(100) Hg$_2$CdSeTe$_2$ surface (space group Imm2, no. 44), 11.3 Å slab
functional: MACE-MPA-0 (machine-learned potential)
surface energy σ: 0.1 J/m^2

(010) PtBa$_6$As$_2$ surface (space group C2/m, no. 12), 9.2 Å slab
functional: HSE06
remark: doubtful: it includes the strain energy of another functional's geometry
surface energy σ: 0.5 J/m^2

LiInSe2 (space group R-3m), (10-10) surface, 11.2 Å film
functional: PBEsol
surface energy σ: 0.8 J/m^2

Tl2HgGeTe4 (space group I-42m), (100) surface, 12.5 Å film
functional: r2SCAN
surface energy σ: 0.2 J/m^2

(0001) Ru surface (space group R$\bar{3}$m, no. 166), 10.7 Å slab
functional: HSE06
remark: doubtful: it includes the strain energy of another functional's geometry
surface energy σ: 2.8 J/m^2

(110) AgAuSc surface (space group P4/mmm, no. 123), 7.4 Å slab
functional: HSE06
remark: doubtful: it includes the strain energy of another functional's geometry
surface energy σ: 1.2 J/m^2

LaPdGa2Si (space group Imm2), (100) surface, 8.4 Å film
functional: r2SCAN
surface energy σ: 1.2 J/m^2

Ti5NbIr6 (space group Immm), (010) surface, 10.5 Å film
functional: r2SCAN
surface energy σ: 3.0 J/m^2

Pb2SnSSe2 (space group P-3m1), (11-20) surface, 4.2 Å film
functional: MACE-MPA-0 (machine-learned potential)
surface energy σ: 0.1 J/m^2

TiMoSn (space group I4/mmm), (110) surface, 8.9 Å film
functional: r2SCAN
surface energy σ: 1.6 J/m^2

HfZr2Ag (space group P4/mmm), (110) surface, 8.9 Å film
functional: SevenNet-0 (machine-learned potential)
surface energy σ: 1.4 J/m^2

(100) AuCuRb$_2$Cl$_2$Br$_4$ surface (space group I4/mmm, no. 139), 3.7 Å slab
functional: PBEsol
surface energy σ: 0.2 J/m^2